Simulation summary

CoAsO4 (No. 152)
functional: r2SCAN+U
density: 3.81 g/cm³
energy above competing phases: 102 meV/atom